DFT results

According to MS1, a (11-20)-cut slab of SrMgZn2Ge2 (film thickness ~9 Å, plane indexed on the ordered lattice) has a mean density of states in a window of roughly ±0.2 eV centred on E_F of 0.192 states/eV per atom. At the DFT-HSE06 level, Cl at the O position (ClO) (next to 2 Ir) in pyrochlore yttrium iridate (on 1 of 28 sublattice sites) (remark: doubtful: it includes the strain energy of another functional's geometry) shows an energy of substitution of 2.0 eV. According to WC, K6H4ClF [C2/m] has a calculated band gap of 3.4 eV. At the r2SCAN+D3(BJ) level, a neutral Ge vacancy in WMoGeSi3 [P4/mmm] (48-atom cell, from the pure elements) shows an E_form of 2.4 eV. At the DFT-r2SCAN level, Cu substituting for Pd in Zr2PtPdAl2 [P-6m2] (1 in 6) (remark: doubtful: the cells may differ in a second way, such as a distortion that only some of them made, so their differences needn't come from the stated change) shows a lattice parameter along the a axis of 4.483 Å, a length of lattice vector c of 5.972 Å, an avg. dopant–NN distance (11 neighbors) of 2.898 Å and a relative variation of the volume per atom of 0.557 %. According to HISS, a neutral Au antisite on the Ag site (AuAg) (site 1 of 2) in PdAuAg6 [P-6m2] (24-atom supercell) has a mean density of states in a window of roughly ±0.4 eV centred on E_F of 0.225 states/eV per atom. According to PET-OMAD-S (machine-learned potential), the (100) surface plane of ordered CdS0.5Se0.5 [Pmmn] (thickness t = 9.7 Å) has a surface energy σ of 0.7 J m⁻². According to DFT-r2SCAN, an As substitutional (AsRu) in hcp ruthenium metal (on 1 of 36 sublattice sites) has an energy of substitution of 0.8 eV. According to DFT-PBEsol, neutral antisite cerium on the cobalt sublattice in CoCeSi [P4/nmm] (calculated in a cell of 24 atoms) has a mean density of states in a window of roughly ±0.4 eV centred on E_F of 2.152 states/eV per atom, a spin polarization around the Fermi energy of 22.56 %, a net spin magnetic moment per cell of 5.795 Bohr magnetons and a largest single-site spin moment (m_max) of 0.441 Bohr magnetons. According to DFT-PBEsol, Cd5Se4Te [I-4] has an electron effective mass of 0.05 m_e. At the DFT-PBEsol level, Sr2Au2Al [Fdd2] shows a formation energy from the elements of -0.6 eV per atom. According to DFT-PBEsol, Nb2Ru2Al [C2/m] has a volume per atom of 16 Å³/atom. At the HLE17 level, a neutral Sc self-interstitial (Sc_{i}) in ordered Sc0.5In0.5N [P1] (24-atom supercell) shows a calculated largest energy gap near the Fermi level of 1.512 eV and a calculated occupied-unoccupied gap of 0.000 eV. According to DFT (LDA), Y3PtAuAgIn3 [P3] has a mean density of states in a window of roughly ±0.4 eV centred on E_F of 0.439 states/eV per atom. According to DFT-PBEsol, C at the Ge position (CGe) (next to 4 Si) in ordered Sn0.25Si0.25Ge0.5 [P-4m2] (on 1 of 16 sublattice sites) has an energy of substitution of 1.9 eV. According to DFT-HSE06, the (11-20) surface plane of GaBN2 [P3m1] (thickness t = 4.3 Å) has a calculated band gap of 2.8 eV.